First-principles data

With DFT (PBEsol), we obtain for monoclinic GaInO₃ (space group Cm) (+3% uniaxial deformation along [010]) a hole mass (harmonic mean over directions) of 2.012 m_e, an energy relative to the unstrained cell of 6.527 meV/atom and a uniaxial stress, positive in tension of 5.905 GPa. With DFT (PBE), we obtain for cubic pyrochlore Nb₂Pb₂O₇ (-2.4% (001) biaxial strain) (remark: doubtful) a hole mass (harmonic mean over directions) of 1.585 m_e and an energy relative to the unstrained cell of 13.86 meV/atom. Calculations on In3SbS2Se4 (space group Cm) with PBEsol+D3(BJ) yield a hole mass (harmonic mean over directions) of 0.520 m_e. With mBJ, we obtain for orthorhombic PbAg₂GeO₄ (space group Ama2) a hole mass (harmonic mean over directions) of 2.488 m_e.